{"formula": "ScSe", "sg": "P63/mmc", "xc": "r²SCAN+rVV10", "density of electronic states g(E) within roughly 0.2 eV on either side of the Fermi level [states/eV per atom]": 0.626, "average vF [10⁵ m/s]": 3.402, "arithmetic mean of the Voigt and Reuss shear moduli [GPa]": 53.84, "polycrystalline Young's modulus (Hill) [GPa]": 134.6, "single-crystal elastic constant C11 [GPa]": 137.5, "single-crystal elastic constant C12 [GPa]": 44.19}
{"formula": "TiPdGe", "sg": "P-62m", "xc": "DFT-PBEsol", "density of electronic states g(E) within roughly 0.2 eV on either side of the Fermi level [states/eV per atom]": 0.540}